Calculated properties

When C16RhW15 (space group Fmm2, no. 42) is calculated with DFT-r2SCAN, the bulk modulus B0 is 396 GPa. We ran r2SCAN+D4 on SSeW (space group P-3m1, no. 164) and found that its bulk modulus B0 is 54 GPa. When AlInSe3 (space group P61, no. 169) is calculated with DFT-r2SCAN, the bulk modulus B0 is 29 GPa. We ran DFT-r2SCAN on CoNbSi (space group Pnma, no. 62) and found that its bulk modulus B0 is 235 GPa. We ran DFT-r2SCAN on C2SiV4 (space group P63/mmc, no. 194) and found that its bulk modulus B0 is 227 GPa. When CaO4Y2 (space group Cmcm, no. 63) is calculated with DFT-r2SCAN, the bulk modulus B0 is 130 GPa. We ran DFT-r2SCAN on Hf3ScSi4 (space group Pmm2, no. 25) and found that its bulk modulus B0 is 146 GPa. We ran DFT-r2SCAN on Ca3Ir2Mn2O12 (space group P1, no. 1) and found that its bulk modulus B0 is 167 GPa. When AsSY (space group Pnma, no. 62) is calculated with DFT-r2SCAN, the bulk modulus B0 is 88 GPa. We ran r2SCAN+rVV10 on Ho2InNi2 (space group Cmmm, no. 65) and found that its bulk modulus B0 is 91 GPa. When BiGa2Se4 (space group P4/nnc, no. 126) is calculated with DFT-r2SCAN, the bulk modulus B0 is 22 GPa. We ran DFT-r2SCAN on FeMo3Ta4 (space group Pmmm, no. 47) and found that its bulk modulus B0 is 227 GPa. When Ag2HfRb2S4 (space group C222, no. 21) is calculated with r2SCAN+rVV10, the bulk modulus B0 is 29 GPa. When N3NbSr2 (space group C2/c, no. 15) is calculated with DFT-r2SCAN, the bulk modulus B0 is 78 GPa. We ran DFT-r2SCAN on MoRu3 (space group P-6m2, no. 187) and found that its bulk modulus B0 is 315 GPa. We ran r2SCAN+U on Mo8O32SnZr7 (space group I-4, no. 82) and found that its bulk modulus B0 is 221 GPa. We ran DFT-r2SCAN on Al5Ir2Sr (space group Immm, no. 71) and found that its bulk modulus B0 is 65 GPa. When BaNi2Al3 (space group P6/mmm) is calculated with DFT-r2SCAN, the bulk modulus B0 is 89 GPa. When double perovskite AlO6SbSr2 is calculated with r2SCAN+rVV10, the bulk modulus B0 is 182 GPa. When Al2Hf3 (space group P42/mnm, no. 136) is calculated with r2SCAN+rVV10, the bulk modulus B0 is 124 GPa. We ran r2SCAN+rVV10 on Cl6Rb4Sr (space group R-3c, no. 167) and found that its bulk modulus B0 is 17 GPa. We ran DFT-r2SCAN on SrMn4O8 (space group C2/m) and found that its bulk modulus B0 is 81 GPa. We ran DFT-r2SCAN on FeGeMn4 (space group Cmmm, no. 65) and found that its bulk modulus B0 is 105 GPa. We ran DFT-r2SCAN on Ag5Li2Mg2 (space group I4/mmm, no. 139) and found that its bulk modulus B0 is 62 GPa.